First-principles data

Task: estimate the time-dependent LDA result for RbBiS2 [R-3m].
Answer: main EELS peak energy (TDDFT) 17.8 eV

Q: What does time-dependent LDA give for tetragonal Li₂SrSiS₄ [I4̄2m]?
A: The main EELS peak energy (TDDFT) is 17.2 eV.

Q: What does time-dependent r2SCAN give for cubic RhIr [Fd3̄m]?
A: The main EELS peak energy (TDDFT) is 34.1 eV.

Task: estimate the time-dependent LDA result for tetragonal chromium disulfide (CrS₂) [P4₂/mnm].
Answer: main EELS peak energy (TDDFT) 22.5 eV

Task: estimate the time-dependent r2SCAN result for hexagonal platinum monoboride (PtB) [P6₃/mmc].
Answer: main EELS peak energy (TDDFT) 28.7 eV

Q: What does time-dependent r2SCAN give for trigonal WReC [P3m1]?
A: The main EELS peak energy (TDDFT) is 27.8 eV.

Task: estimate the time-dependent LDA result for cubic K₂LiAlCl₆ [Fm3̄m].
Answer: main EELS peak energy (TDDFT) 22.8 eV

Q: What does time-dependent LDA give for orthorhombic MoTc₃Al₂B₄ [Cmcm]?
A: The main EELS peak energy (TDDFT) is 24.6 eV.

Task: estimate the time-dependent r2SCAN result for hexagonal Tc₂Os₇C [P6̄m2].
Answer: main EELS peak energy (TDDFT) 31.0 eV

Task: estimate the time-dependent r2SCAN result for Ir2Pt [P-3m1].
Answer: main EELS peak energy (TDDFT) 34.1 eV

Task: estimate the time-dependent r2SCAN result for hexagonal Tc₂Ir₇C [P6̄m2].
Answer: main EELS peak energy (TDDFT) 33.1 eV

Q: What does time-dependent LDA give for tetragonal IrPtBeB₂ [P4/nmm]?
A: The main EELS peak energy (TDDFT) is 26.9 eV.

Task: estimate the time-dependent r2SCAN result for UBe14C8 [P-3m1].
Answer: main EELS peak energy (TDDFT) 22.7 eV

Q: What does time-dependent LDA give for hexagonal Os₂BeB [P6̄m2]?
A: The main EELS peak energy (TDDFT) is 27.9 eV.

Task: estimate the time-dependent LDA result for rhombohedral MgSeCl₆ [R3̄].
Answer: main EELS peak energy (TDDFT) 22.2 eV

Task: estimate the time-dependent r2SCAN result for tetragonal Li₂BaGeS₄ [I4̄2m].
Answer: main EELS peak energy (TDDFT) 19.9 eV

Task: estimate the time-dependent LDA result for monoclinic MgSiS₄ [C2/m].
Answer: main EELS peak energy (TDDFT) 18.4 eV

Q: What does time-dependent LDA give for cubic NpRh₃ [Pm3̄m]?
A: The main EELS peak energy (TDDFT) is 32.0 eV.

Task: estimate the time-dependent LDA result for cubic MgS₂ [Pa3̄].
Answer: main EELS peak energy (TDDFT) 19.2 eV

Task: estimate the time-dependent LDA result for trigonal Li₂SeCl₆ [P3̄1m].
Answer: main EELS peak energy (TDDFT) 22.5 eV

Q: What does time-dependent LDA give for cubic Cs₂KYCl₆ [Fm3̄m]?
A: The main EELS peak energy (TDDFT) is 21.4 eV.

Task: estimate the time-dependent LDA result for tetragonal MnIr₄ [I4/m].
Answer: main EELS peak energy (TDDFT) 32.6 eV

Task: estimate the time-dependent r2SCAN result for orthorhombic polyethylene (CH₂).
Answer: main EELS peak energy (TDDFT) 21.1 eV

Q: What does time-dependent LDA give for tetragonal W₂Os₅BeB₂ [P4/mbm]?
A: The main EELS peak energy (TDDFT) is 28.5 eV.